Calculated properties

DD-PBE0 on HSE06 geometries gives the S$_{As}$–N$_{As}$ pair in gallium arsenide (charge 0, spin 1/2, about Cs symmetry, nucleus: Ga with 1 N at 2.08 Å, 2 As at 2.55 Å and 1 S at 2.72 Å, with the most spin) (remark: this charge is never the stable one; probably depends on the cell's size) a N↑ − N↓ in the atom's Voronoi cell of 0.188 electrons.
r²SCAN+rVV10 with HSE06 band edges + a hydrogenic model with r²SCAN's band mass gives Ir on Pb's site in rock-salt PbSe (Fm-3m) (in the growth that favours it most, with chemical potentials relative to the elements of 0 eV for Ir and -0.71 eV for Pb) (remark: not checked against measurements) a defect formation energy of the 0 charge state for E$_{F}$ at the valence band edge of 2.29 eV.
DFT (r2SCAN) predicts that an O atom (bonded to 2 Ga and 1 Zn; 2.93 Å from the defect) at an O vacancy (charge 0; the missing O was bonded to 2 Ga and 1 Zn; nearest metals Zn at 1.5 Å, Ga at 1.6 Å, Ga at 2.5 Å, Zn at 3.0 Å and Ga at 3.3 Å) in amorphous gallium-zinc oxide (1:1 Ga:Zn) (remark: such values missed their lab check; a learned potential made the glass) has a ¹⁷O quadrupolar coupling constant C_Q of 6.07 MHz and a quadrupolar asymmetry of 0.29.
r²SCAN-D4/SMD//B3LYP-D4 predicts that Nb–N bond cleavage in NbO(OH)2-NHNbO(OH)2 (a cluster model of an oxidized niobium nitride surface) by HCl in aqueous solution (3 further explicit waters, etchant at 1 mol/L, its parts already together, a path on which the metal first binds the new group) (remark: this method missed its lab check; includes the metal's uptake of water; the metal may hold too few waters; forms with a further bridge, which can be much lower, were left out) has a complexation free energy at 25 °C (reactant complex minus separated reactants) of -82.2 kJ/mol, a ΔG(INT) relative to isolated reactants (bond unbroken, new metal-bound group other than H₂O, T = 25 °C) of -92.0 kJ/mol, a G$_{rel}$ of transition state 2 (H transfer and Nb–N bond rupture, 25 °C, zero at the isolated reactants) of -59.5 kJ/mol and a product-complex free energy at 25 °C, referenced to the free reactants of -139.8 kJ/mol.
ωB97M-V//ωB97X-D3(BJ) gives the ligand-exchange reaction SiH$_{2}$Cl$_{2}$ + SiH$_{4}$ → SiH$_{3}$Cl + SiH$_{3}$Cl in the gas phase (remark: not checked against measurements) a molar reaction enthalpy Δ$_{r}$H at T = 298 K of 7.7 kJ/mol, a Gibbs free energy of reaction at 100 °C and 1 bar of 4.0 kJ/mol, a Gibbs free energy of reaction at 200 °C and 1 bar of 3.0 kJ/mol, a Gibbs free energy of reaction at 300 °C and 1 bar of 2.1 kJ/mol and a Gibbs free energy of reaction at 400 °C and 1 bar of 1.1 kJ/mol.
PBEsol ΔSCF on r²SCAN+rVV10 geometries gives an N atom (bonded to 2 C and Si, and to Hf of the surface) of intact adsorbed SiH3(NEt2) on amorphous HfO$_{2}$ with a surface OH density of 6.7 nm⁻² (0.84 nm⁻² coverage) (remark: not checked against measurements; one small patch, and a learned potential made the glass) a core-level N 1s binding-energy shift (relative to N bonded to 2 C and Si in gaseous SiH3(NEt2)) of -0.51 eV.
rev-vdW-DF2 gives the step CH$_{3}$C(CH$_{3}$)NCCH$_{2}$* → CH$_{3}$CCH$_{3}$* + CH$_{2}$CN* on the (001) surface of η2-CuAl (b < c < a) with Al/Cu termination (remark: not checked against measurements) a reaction energy relative to isolated adsorbed species, without coadsorbate interactions of -0.25 eV.
r²SCAN+rVV10 gives the band of the antisymmetric deformation of CH3 bonded to Si (the higher in wavenumber of 2 such; one mode per cell) at the reacting site after the step SiMe3Cl → SiMe3* + Cl* on clean alpha-Al$_{2}$O$_{3}$ (0001) (lateral cell size 1.4 nm²) (remark: not checked against measurements; other bonds also changed, which the equation doesn't show; the product may have lower forms) a per-cell infrared absorption intensity for light polarized normal to the surface of 1.5 km/mol.
PBEsol ΔSCF on r²SCAN+rVV10 geometries gives a C atom (in C8H20N2OTa; bonded to 3 H and C; C-C 1.52 Å) of the adsorbed product of the step O-Ta(NtBu)(NEt2)2* + H2O → O-Ta(NtBu)(NEt2)(OH)* + HNEt2 (earlier: Ta(NtBu)(NEt2)3 binds at O-H and loses NEt2 as HNEt2) on amorphous Ta$_{2}$O$_{5}$ with a surface OH density of 4.7 nm⁻² (0.79 nm⁻² coverage) (remark: its lab check passed, but had no case like this; one small patch, and a learned potential made the glass; the surface is metastable, as it has a lower form; the product may have lower forms) a C 1s core-level binding energy (CLBE, from the surface's pre-adsorption vacuum level, aligned to one measured peak) of 289.67 eV.
HSE06 on r²SCAN+rVV10 geometries predicts that ZnO in the layered hexagonal phase constrained to stay flat, with Se replacing 8.33% of the anions (Zn$_{48}$O$_{44}$Se$_{4}$ supercell, cell shape and volume relaxed to zero stress) (remark: not checked against measurements) has an energy difference from the wurtzite phase, E − E$_{wurtzite}$ of 190.7 meV per formula unit.
r²SCAN molecular dynamics gives one impact of a neutral 35 eV Ar atom on GaN (0001) bearing three Cl atoms for each four Ga atoms of the top layer (normal incidence, aimed at a point 0.1 Å from the middle of the widest gap between the top atoms, trajectory passing 0.89 Å from Ga 0.1 Å below the top and 0.96 Å from N 0.7 Å below the top, slab at 0 K, depth measured down from the host's highest atom, negative above it) (remark: one trajectory, not a mean) a potential energy change at 33.3 fs of 16.22 eV, a potential energy change at 65 fs of 16.52 eV, a potential energy change at 123.8 fs of 22.89 eV, a potential energy change at 181.5 fs of 16.73 eV, a potential energy change at 219.3 fs of 13.30 eV and a potential energy change at 260.6 fs of 14.12 eV.
harmonic transition-state theory on RPBE//rev-vdW-DF2 predicts that the reaction Zn(C2H5)2* → Zn(C2H5)* + C2H5* on Ir(111) precovered with 2.5 Me-amd per nm² (1.61 nm² cell, Me-amd: N,N'-dimethylacetamidinate) (remark: an adsorbed state may be short-lived; the saddle is mainly another motion than the bond's breaking; may be too fast, as any rise to the separated fragments isn't counted; the reactant is unbound in this method, so this means little) has a log10 of the forward rate constant in s⁻¹ at 200 °C of 12.4, a log10 of the forward rate constant in s⁻¹ at 300 °C of 12.4 and a log10 of the forward rate constant in s⁻¹ at 400 °C of 12.4.
DFT (r2SCAN) predicts that Zn-doped polar orthorhombic Hf$_{0.5}$Zr$_{0.5}$O$_{2}$ (Pca2₁) with Zn on 3.12% of cation sites and charge-compensating vacancies on 1.56% of O sites ((111) epitaxial film, biaxial strain of 0%, alloy modelled by one Zr$_{16}$Hf$_{15}$ZnO$_{63}$ SQS, spatially uniform switching via a tetragonal structure) (remark: not checked against measurements) has a ferroelectric switching barrier of 46.3 meV per formula unit, a reaction energy of polarization switching, E$_{final}$ − E$_{initial}$, without dopant rearrangement of 10.5 meV per formula unit and a ½ΔP on switching, c-axis component of 47.4 μC/cm².
rev-vdW-DF2//r²SCAN+rVV10 predicts that the reaction 1/2 S2(g) → S(surface) on initially bare Ru(10-10), after adsorbing 17.4 S per nm² (0.92 nm² cell) (remark: r2SCAN+rVV10 missed its lab check; a rebuilt layer, which a real surface needn't reach; r2SCAN+rVV10's magnetism here may be an artefact) has an average ΔE of reaction over the coverage range from zero to the present coverage of -1.98 eV and a mean energy of reaction for raising the coverage from 13.1 per nm² to this value of -0.75 eV.
binary-encounter-Bethe (BEB) theory on G0W0 levels//ωB97X-D3(BJ) predicts that gaseous Zn(CH2Ph)Cl (name: (benzyl)chlorozinc) (remark: this method missed its lab check) has a total electron ionization (EI) cross-section maximum of 22.9 Å².
DFT (LDA) predicts that Pr-doped tetragonal (P42/nmc) Hf$_{0.5}$Zr$_{0.5}$O$_{2}$ with Pr on 18.8% of cation sites and compensating vacancies on 4.69% of O sites (zero pressure, one Hf$_{13}$Zr$_{13}$Pr$_{6}$O$_{61}$ SQS) (remark: not checked against measurements; the tetragonal cell is distorted, and is tetragonal only on average; the cell is held, and may deform if free; nearer to cubic than to tetragonal) has an average high-frequency dielectric constant ε$_{∞}$ of 5.21.
DFT (r2SCAN) predicts that an In atom (with a share of the trapped electrons; neighbours O at 2.08, 2.13, 2.16 and 2.19 Å; nearest metal In at 2.90 Å; 4.51 Å from the defect) at interstitial H (charge -1; as a hydroxyl; nearest metals Ga at 2.4 Å, In at 2.5 Å, In at 2.8 Å, In at 3.0 Å and In at 3.6 Å) in a-In–Ga–Zn–O with cation ratio In:Ga:Zn = 3:2:1 (remark: not checked against measurements; a learned potential made the glass; it may ionize in a larger cell; metals trap two of the electrons, and in HSE06 such forms are almost never as stable as charge +1; without the cell's charged background, about 0.2 eV higher per unit of positive charge; with the core hole its sign may differ) has an initial-state In 1s binding energy relative to the average for indium in the defect-free film of 0.31 eV and an initial-state chemical shift of the In 1s XPS binding energy from the same atom's defect-free value of -0.12 eV.
rev-vdW-DF2 gives SiH$_{2}$I$_{2}$ adsorbed at Ni/Si-terminated NiSi(111) with 0.6 nm⁻² of pre-adsorbed iPr-dad (1.54 nm² cell, iPr-dad: 1,4-diisopropyl-1,4-diazabutadiene) (remark: an adsorbed state may be short-lived) a shortest adsorbate-to-substrate I–Si bond distance of 2.65 Å, a shortest silicon-silicon bond from adsorbate to surface of 2.38 Å, a longest iodine-silicon bond length in the adsorbate of 2.88 Å and a longest silicon-hydrogen bond length in the adsorbate of 1.50 Å.
DFT-PBEsol predicts that the band of the C-H stretch of CH bonded to two O (one mode per cell) at the reacting site after the step O-HfCl3* + HCOOH → O-HfCl2(O2CH)* + HCl (earlier: HfCl4 binds at O-H and loses Cl as HCl) on hydroxylated α-cristobalite SiO$_{2}$(101) (single silanols, 4.9 OH/nm²) (lateral cell size 1.6 nm²) (remark: not checked against measurements; another conformer than in r2SCAN+rVV10; the product may have lower forms) has a per-cell infrared absorption intensity for light polarized normal to the surface of 2.9 km/mol.
LAK on r²SCAN geometries gives an O atom (bonded to 3 In and 1 Zn; to 3 In without the defect; 2.49 Å from the defect) at an O vacancy with one H 2.7 Å away (charge -1; as H on metal; the missing O was bonded to 3 In; the metals nearest to the vacant site are Ga at 1.6 Å, In at 2.1 Å, In at 2.1 Å, In at 2.2 Å and In at 3.9 Å) in amorphous In-Ga-Zn oxide (In:Ga:Zn = 10:1:1) (remark: such values missed their lab check; a learned potential made the glass; it may ionize in a larger cell; metals trap two of the electrons, and in HSE06 such forms are almost never as stable as charge +1; the sign means little, as η is near 1) a ¹⁷O quadrupolar coupling constant C_Q of 2.04 MHz.
rev-vdW-DF2 predicts that the reaction Rh(CH2CHCH2)(CO)2* → Rh(CH2CHCH2)(CO)* + CO* on Rh(100) (remark: it probably has a faster way to split) has a TS Rh···C distance (bond cleavage) of 2.51 Å, a transition-state imaginary-mode wavenumber with immobile slab atoms, sign dropped of 95 cm⁻¹, a q$_{Bader}$(ads) at the TS of -0.37 e and a ZPE(TS) − ZPE(reactant state) of -0.02 eV.
DFT (r2SCAN) gives interfacial Cr in the Cu(111)/bcc-Ta(110) coincidence-lattice supercell (substitution at the Cu site under greatest compression, one solute per 0.78 nm², 14:10 surface-cell ratio, relative rotation 10.2°, Ta under 3.1% and -2.7% strain) (remark: not checked against measurements; an idealized interface, with no sites tried inside the Ta) a segregation energy relative to a substitutional site in bulk Cu (negative = favorable segregation) of 0.11 eV.
TASK predicts that interstitial oxygen near the interface between Si$_{2}$N$_{2}$O and Si(001) (site in a-Si$_{2}$N$_{2}$O at 4.4 Å from interface no. 1, coordinated by 2 Si in the 0 state and by 3 Si in the -2 state) (remark: one site in one model; shallow levels aren't counted; includes a wider rearrangement of the stack) has a charge state stable for all Fermi levels in the Si band gap of 0.00 e.
hybrid DFT (HSE06) predicts that Ni on Ti's site in anatase TiO2 (I41/amd) (net spin 1 μB at charge +1 and 0 μB at charge 0) (remark: the same atoms are lower as another defect; a lower electronic state was found; such values missed their lab check) has an energy of the effective phonon mode at charge +1, 1D configuration coordinate for the +1/0 transition of 34 meV, a reorganisation energy λ for q = 0, starting at the q = +1 equilibrium geometry of 1.37 eV, an electron–phonon coupling strength (Huang–Rhys factor) in charge state 0, from the geometry of charge state +1 of 27, an energy of the effective phonon mode at charge 0, 1D configuration coordinate for the +1/0 transition of 46 meV and a photoluminescence linewidth at 0 K for recombination of a conduction-band electron with the defect in charge state +1 of 0.57 eV.
G0W0@ωB97X-D3(BJ)//ωB97X-D3(BJ) predicts that gaseous Sn(CF3) (name: (trifluoromethyl)tin) (remark: not checked against measurements) has an ionization energy of occupied level 1, counted from the highest, degenerate levels grouped of 7.7 eV, an ionization energy of occupied level 2, counted from the highest, degenerate levels grouped of 10.0 eV, an ionization energy of occupied level 3, counted from the highest, degenerate levels grouped of 10.3 eV, an ionization energy of occupied level 4, counted from the highest, degenerate levels grouped of 14.1 eV, an ionization energy of occupied level 5, counted from the highest, degenerate levels grouped of 14.7 eV and an ionization energy of occupied level 6, counted from the highest, degenerate levels grouped of 14.9 eV.
PBEsol ΔSCF on r²SCAN+rVV10 geometries gives an N atom (bonded to 2 C and Ti, and to Zr of the surface; N-C 1.47 Å, N-Ti 2.05 Å, N-surface Zr 2.38 Å) of intact adsorbed Ti(NMe2)4 on hydroxylated monoclinic ZrO2(-111), with 4.5 bridging OH per nm² (coverage 0.75 per nm²) (remark: its lab check passed, but had no case like this; a bond of the surface opens) a N 1s core-level binding energy (CLBE, from the surface's pre-adsorption vacuum level, aligned to one measured peak) of 402.70 eV.
ωB97M-V//ωB97X-D3(BJ) gives the gas-phase dissociation SeH(SMe)⁺ → SeH + SMe⁺ (rearranged) (remark: not checked against measurements) a 0 K dissociation energy of 1.85 eV.
DFT (r2SCAN) predicts that an In atom (bonded to 6 O; 3.92 Å from the defect) at an O vacancy (charge +2; the missing O was bonded to 2 In and 1 Zn; nearest metals In at 2.1 Å, Zn at 2.2 Å, In at 2.3 Å, Zn at 2.6 Å and Zn at 3.2 Å) in amorphous indium-zinc oxide (1:2 In:Zn) (remark: not checked against measurements; a learned potential made the glass; without the cell's charged background, about 0.2 eV higher per unit of positive charge; with the core hole its sign may differ) has an initial-state In 1s binding energy relative to the average for indium in the defect-free film of -0.17 eV and an initial-state chemical shift of the In 1s XPS binding energy from the same atom's defect-free value of 0.02 eV.
DFT (r2SCAN) gives interstitial hydrogen near the interface between Al$_{2}$O$_{3}$ and Si(001) (0.8 Å into the Si from interface 1, the upper (001) face of Si against Al2O3, bonded to 1 O at charge +1, bonded to 1 Si at charge -1, Fermi level at the VBM of Si, against H2 molecules) (remark: one site in one model; its rebonding leaves an atom further out short of a bond; not checked against measurements) a defect formation energy in charge state -1 of 1.93 eV.
DFT (LDA) predicts that a bilayer of WSiGeN4 (N-Si-N-W-N-Ge-N from the bottom) on WSi2N4 in AbBcBbA AcCbCcA stacking (sites lettered from the bottom, anions in capitals, strained to a common lattice) (remark: not checked against measurements) has an energy relative to the AbBcBbA BaAcAaB stacking of 67.77 meV per unit cell, an interlayer spacing d (between the facing atomic planes) of 3.627 Å and an electrostatic potential step Δφ across the slab (vacuum above minus below) of -538.9 mV.
hybrid DFT (HSE06) predicts that the V$_{O}$–Al$_{Ge}$ pair in quartz-type germanium dioxide (charge 0, spin 1/2, about C1 symmetry, nucleus: Ge with 4 O at 1.73 to 1.75 Å, 3.17 Å from the atom with the most spin) (remark: the isotropic part lacks core polarization) has an isotropic ⁷³Ge hyperfine constant of -23.6 MHz and a ⁷³Ge dipolar hyperfine constant T (A∥ = a$_{iso}$ + 2T) of -1.10 MHz.
HSE06 ΔSCF predicts that a Hf atom (bonded to 5 O at 1.93 to 2.77 Å and 1 Si at 2.79 Å; 1.6 Å from the defect's centre; 1.7 Å into the amorphous HfSiO4 from the interface) at an O vacancy (charge 0; 0.4 Å into the amorphous HfSiO4 from the interface) in a stack of Si(001)–HfSiO$_{4}$ interface (remark: atoms' shifts narrowly missed their lab check; one small model of the interface; the frozen core made Hf's shifts 21% too large in test molecules) has a Hf 4f chemical shift relative to the same atom in the absence of the defect of -0.67 eV.